DFT results

Crystal, Symmetry, Theory, Remark, Result
PtO2/HgI2 vdW heterojunction, -, r2SCAN+rVV10 with HSE06 band edges, this method failed a lab check: barrier for holes, hole barrier from the lower sheet into the upper 1.68 eV
CaPtGa4, Cmcm, r2SCAN meta-GGA, -, shear modulus 40 GPa; Young's modulus 104 GPa
TaC (100)/1L-ZrS3, -, r2SCAN+rVV10 with HSE06 band edges, "this method failed a lab check: a barrier's change between two contacts, against spectra", electron barrier -0.00308 eV; hole barrier 2.03 eV
Sc2O, #141, r2SCAN meta-GGA, -, shear modulus 74 GPa; Young's modulus 185 GPa
cubic Al (111)/rhombohedral Ag3AsSe3 (11-20) interface, -, r2SCAN+rVV10 with HSE06 band edges, this method failed a lab check: a barrier's change between two metals on one substrate, electron barrier 0.789 eV; hole barrier 0.558 eV
trigonal Ta2C (0001) grown on orthorhombic NiSi (011), -, r2SCAN+rVV10, -, work of separation 4.91 J/m²; shortest distance across 2.55 Å; contact potential 0.282 eV
Ba6SbP3, P21/m, HSE06 hybrid DFT, -, "complexity factor of the electrons in HSE06 1.1; electron mass in HSE06, in the lightest direction 0.32 mₑ; electron mass in HSE06, in the heaviest direction 1.07 mₑ; least vertical distance from the electrons' band to the next, near its edge, in HSE06 0.12 eV; assured complexity factor of the electrons in HSE06 1.1; assured density-of-states mass of the electrons in HSE06 0.58 mₑ"
I4/mcm CuAl2(110) on C2/m NbAs2(001), -, r2SCAN+rVV10, -, shortest distance across 2.56 Å; contact potential 0.516 eV
"InP/InAsP (P content 87.5%), coherently strained to (001)-oriented InP", -, HSE06 + spin-orbit coupling, -, electron barrier from the first layer into the second -0.0583 eV; hole barrier from the first layer into the second -0.0918 eV; computed first layer's gap 1.38 eV; computed second layer's gap 1.23 eV
cubic Ni3Ge (110) grown on orthorhombic Sr3GeO (100), -, r2SCAN+rVV10, this method failed a lab check: work of separation, work of separation 2.06 J/m²
"tetragonal Ta5Si3 (101) grown on orthorhombic CrB (021), fit 2", -, r2SCAN+rVV10, -, work of separation 5.39 J/m²; shortest distance across 2.33 Å; contact potential -0.494 eV
F-43m ZnTe(110) on I-42d AgAlSe2(101), -, r2SCAN+rVV10, -, work of separation 0.257 J/m²; shortest distance across 2.45 Å; interface dipole -0.374 eV
film of hexagonal MoS2 (0001) on tetragonal SrS2 (112), -, r2SCAN+rVV10 with HSE06 band edges, -, valence offset (film less substrate) -0.703 eV; conduction offset (film less substrate) -1.63 eV
"cubic KF (100) grown on cubic LaN (100), fit 2", -, r2SCAN+rVV10, -, work of separation 0.279 J/m²; shortest distance across 2.78 Å; interface dipole -0.826 eV
Fm-3m TiN(100) on Pm-3m BaSnO3(100), -, r2SCAN+rVV10, this method failed a lab check: work of separation, work of separation 2.72 J/m²
Fm-3m Cu(100) on Pmc21 ScAlN2(010) [wurtzite (10-10)], -, r2SCAN+rVV10, this method failed a lab check: work of separation, work of separation 2.11 J/m²
Fd-3m YNi2(110) on P21/m HfS3(001), -, r2SCAN+rVV10, this method failed a lab check: work of separation, work of separation 2.98 J/m²
cubic Cu3Au (110) grown on cubic GaN (110), -, r2SCAN+rVV10, this method failed a lab check: work of separation, work of separation 1.88 J/m²
cubic LaZn (100) grown on monoclinic NdNbO4 (110), -, r2SCAN+rVV10, -, shortest distance across 2.44 Å; interface dipole 1.64 eV
"tetragonal MnPd (001) grown on cubic Au (110), fit 2", -, r2SCAN+rVV10, -, work of separation 3.32 J/m²; shortest distance across 2.65 Å; contact potential -0.657 eV
"film of rhombohedral TlBiTe2 (01-12) on cubic GaAs (110), fit 3", -, r2SCAN+rVV10 with HSE06 band edges, -, valence offset (film less substrate) -0.340 eV; conduction offset (film less substrate) -1.45 eV
tetragonal WSi2 (101)/cubic La2Zr2O7 (110) interface, -, r2SCAN+rVV10 with HSE06 band edges, this method failed a lab check: a barrier's change between two metals on one substrate, electron barrier 1.75 eV; hole barrier 3.79 eV
R-3 CrGeTe3(0001) on Fm-3m PbF2(111), -, r2SCAN+rVV10, -, work of separation 0.311 J/m²; shortest distance across 3.13 Å; interface dipole -0.156 eV
"InAs/In0.625Ga0.375As0.625P0.375, coherently strained to (001)-oriented InAs0.75P0.25", -, HSE06 + spin-orbit coupling, -, electron barrier from the first layer into the second 0.233 eV; hole barrier from the first layer into the second 0.0188 eV; computed first layer's gap 0.308 eV; computed second layer's gap 0.560 eV
Zn0.5625Cd0.4375Se/Zn0.4375Cd0.1875Mg0.375Se0.5625Te0.4375 on Zn0.625Cd0.375Se(001), -, HSE06 + spin-orbit coupling, -, electron barrier from the first layer into the second 0.563 eV; hole barrier from the first layer into the second -0.433 eV; computed first layer's gap 1.80 eV; computed second layer's gap 1.93 eV
cubic Li (110) grown on hexagonal AlN (10-10), -, r2SCAN+rVV10, this method failed a lab check: work of separation, work of separation 1.57 J/m²
hexagonal Er (0001) grown on orthorhombic RuAl2 (001), -, r2SCAN+rVV10, this method failed a lab check: work of separation, work of separation 3.31 J/m²
Pm-3m Mg3NF3(100) on Fm-3m CaSe(100), -, r2SCAN+rVV10, -, work of separation 0.996 J/m²; shortest distance across 2.56 Å; interface dipole -0.268 eV
hexagonal GaN (10-10) grown on orthorhombic AlGaN2 (010) [wurtzite (10-10)], -, r2SCAN+rVV10, -, work of separation 4.33 J/m²; shortest distance across 1.93 Å; interface dipole 0.127 eV
BiITe/WSe2 vdW heterojunction, -, r2SCAN+rVV10 with HSE06 band edges, this method failed a lab check: barrier for holes, hole barrier from the lower sheet into the upper 0.530 eV
cubic Al (100)/tetragonal K2HgO2 (110) interface, -, r2SCAN+rVV10 with HSE06 band edges, this method failed a lab check: a barrier's change between two metals on one substrate, electron barrier 1.03 eV; hole barrier 2.26 eV
cubic TiN (100) grown on hexagonal CdSe (10-10), -, r2SCAN+rVV10, this method failed a lab check: work of separation, work of separation 0.593 J/m²